{"formula": "wurtz-stannite HgCu₂SiSe₄", "case": "Hg-on-Cu antisite, under the most favorable growth conditions for the defect", "xc": "r2SCAN with HSE06 band edges", "remark": "further charges may be stable", "defect formation energy ΔHD,q (q = -1, EF = EV) [eV]": 2.33}
{"formula": "AuCu₄", "sg": "C2/m", "case": "197Au Mössbauer effect", "xc": "DFT-r2SCAN", "Mössbauer quadrupole splitting of gold [mm/s]": -0.97, "electric field gradient (EFG) Vzz at gold nuclei [×10²¹ V/m²]": -9.06, "Au quadrupolar asymmetry parameter ηQ": 0.25}
{"formula": "Ca4GeP4", "sg": "P42/nmc", "case": "C on P's site", "xc": "DFT-HSE06", "E(+3/+2) - E_VBM [eV]": 0.04, "E_CBM - E(+3/+2) [eV]": 0.77, "E(+2/+1) - E_VBM [eV]": 0.17, "E_CBM - E(+2/+1) [eV]": 0.63, "E(+1/0) - E_VBM [eV]": 0.27, "E_CBM - E(+1/0) [eV]": 0.54}
{"formula": "TiSrO₃", "sg": "R3̄c", "case": "Ti self-interstitial", "xc": "r2SCAN with HSE06 band edges", "remark": "further charges may be stable; By its imaginary polar vibration the perfect crystal would distort at 0 K, and these numbers are for the undistorted form", "E_CBM - E(+4/+3) [eV]": 0.64}
{"formula": "SmTl₉Te₆", "sg": "I4/m", "xc": "r2SCAN+rVV10", "remark": "4f levels left out", "computed band-gap energy (incl. SOC) [eV]": 0.45, "computed direct band gap with SOC [eV]": 0.74}
{"formula": "YK₃Sb₂Te₆", "sg": "C2/m", "xc": "r2SCAN+rVV10 shifted to the HSE06 gap", "direct contribution to the absorption coefficient at 589 nm [per μm]": 6.9}
{"formula": "Ima2 Sr2In2O5(100) on Fm-3m ThO2(110)", "xc": "r2SCAN+rVV10", "W_sep [J/m²]": 1.72, "dipole potential step across the interface [eV]": -0.73}
{"formula": "Cd₂KCs₃F₉", "sg": "P3̄m1", "xc": "DFT-r2SCAN", "T_Curie [K]": 80}
{"formula": "Ga₃NiCo₂Hf₃", "sg": "P6̄2m", "xc": "DFT-r2SCAN", "θCW [K]": 152, "magnon energy bandwidth [meV]": 576, "spin-wave velocity along the fastest direction [km s⁻¹]": 140, "spin-wave velocity along the slowest direction [km s⁻¹]": 66}
{"formula": "Pt₂IrV₃", "sg": "Imma", "xc": "r2SCAN with spin–orbit coupling", "E_MAE [meV per magnetic atom]": 0.59}
{"formula": "Tm₃Sb", "sg": "P4₂/n", "xc": "r2SCAN+rVV10", "hull distance [meV per atom]": 16}
{"formula": "Os₂NaF₁₁", "sg": "I4/mcm", "case": "189Os Mössbauer effect", "xc": "DFT-r2SCAN", "eQV_zz(Os) [mm/s]": 19.24, "electric field gradient (EFG) Vzz at osmium nuclei [×10²¹ V/m²]": 27.0, "Os quadrupolar asymmetry parameter ηQ": 0.01}
{"formula": "Ir₂RuMn", "sg": "P4/mmm", "xc": "r2SCAN with spin–orbit coupling", "orbital moment of Ru for c-axis magnetisation [μB]": 0.063, "orbital moment of Ir for c-axis magnetisation [μB]": 0.090, "μ_orb of Ru (spins ∥ a) [μB]": 0.091, "μ_orb of Ir (spins ∥ a) [μB]": 0.107}
{"formula": "KIr4O8", "sg": "I4/m", "case": "193Ir Mössbauer spectrum", "xc": "DFT-r2SCAN", "Mössbauer quadrupole splitting of iridium [mm/s]": 1.95, "electric field gradient (EFG) Vzz at iridium nuclei [×10²¹ V/m²]": 11.1, "Ir quadrupolar asymmetry parameter ηQ": 0.92}
{"formula": "sphene (TiCaSiO₅)", "sg": "C2/c", "case": "Ti-on-Si antisite, under the most favorable growth conditions for the defect", "xc": "r2SCAN with HSE06 band edges", "energy of defect formation with the Fermi level at the gap centre [eV]": 0.43}
{"formula": "IrInSe₃", "sg": "R3̄", "xc": "r2SCAN+rVV10 and r2SCAN", "effective mass of the hole polaron [m_0]": 1.3}
{"formula": "Ag2MnSb2S6", "sg": "C2/m", "xc": "DFT-r2SCAN", "phonon contribution to the Helmholtz free energy (T = 200 K) [meV per atom]": 1}
{"formula": "Rb2OsCl5F", "sg": "I4mm", "xc": "r2SCAN+rVV10", "absolute value of the nuclear quadrupole coupling constant of osmium [MHz]": 578, "max. NQR freq. (Os) [MHz]": 289}
{"formula": "Cd2Si2AsP3", "sg": "C2", "xc": "DFT-r2SCAN", "Cd root mean square displacement (1D RMSD) at 0 K [Å]": 0.044, "Si root mean square displacement (1D RMSD) at 0 K [Å]": 0.048, "As root mean square displacement (1D RMSD) at 0 K [Å]": 0.041, "P root mean square displacement (1D RMSD) at 0 K [Å]": 0.049}
{"formula": "TaGaMnO₆", "sg": "P4₂nm", "xc": "r2SCAN+U", "Mn root mean square displacement (1D RMSD) at 298 K [Å]": 0.053, "Ga root mean square displacement (1D RMSD) at 298 K [Å]": 0.062, "Ta root mean square displacement (1D RMSD) at 298 K [Å]": 0.056, "O root mean square displacement (1D RMSD) at 298 K [Å]": 0.068}
{"formula": "YFeCoSi2", "sg": "I-4m2", "xc": "r2SCAN with spin–orbit coupling", "magnetocrystalline anisotropy K [MJ/m³]": 0.052, "E_MAE [meV per magnetic atom]": 0.012}
{"formula": "K₂BeC₄O₈", "sg": "Pnma", "case": "temp. 300 K", "xc": "DFT-r2SCAN", "specific-heat-weighted anharmonic phonon linewidth in percent of frequency": 3.6}
{"formula": "Fe₅CrTa₆", "sg": "Cmmm", "xc": "r2SCAN with spin–orbit coupling", "orbital moment of Cr for c-axis magnetisation [μB]": -0.028, "μ_orb of Cr (spins ∥ b) [μB]": -0.022}
{"formula": "PtMnCaGe₂", "sg": "I4̄m2", "xc": "r2SCAN with spin–orbit coupling", "manganese orbital moment m_orb for the [1 0 0.05] spin direction [μB]": 0.027, "μ_orb of Mn (spins ∥ b) [μB]": 0.011}